First-principles data

Task: estimate the r2SCAN on HSE06 geometries result for a vacant O site adjacent to a Mg substitutional on Si (Va_O–Mg_Si) in alpha-quartz SiO2 (space group P3_221, trigonal) (charge -1, spin 1/2, about C1 symmetry, nucleus: O with 1 Si at 1.55 Å and 1 Mg at 1.82 Å, 4.28 Å from the atom with the most spin).
Answer: ¹⁷O quadrupolar coupling constant CQ -2.21 MHz and atomic spin population (Voronoi partitioning) 0.009 electrons

Q: What does PBEsol on HSE06 geometries give for a Cr substitutional on Hf (Cr_Hf) in monoclinic HfO2 (space group P2_1/c, monoclinic) (charge -2, spin 2, about C1 symmetry, nucleus: O with 2 Hf at 1.99 to 2.07 Å and 1 Cr at 2.00 Å, 2.0 Å from the atom with the most spin) (remark: the sign means little, as η is near 1)?
A: The ¹⁷O quadrupolar coupling constant CQ is 0.57 MHz.

Task: estimate the r2SCAN on HSE06 geometries result for a Sn substitutional on Al (Sn_Al) in corundum (Al2O3) (charge 0, spin 1/2, about C3 symmetry, nucleus: O with 4 Al at 1.82 to 2.00 Å, 4.21 Å from the atom with the most spin, mean of 3 alike) (remark: this charge is never the stable one; the sign means little, as η is near 1).
Answer: ¹⁷O quadrupolar coupling constant CQ -2.08 MHz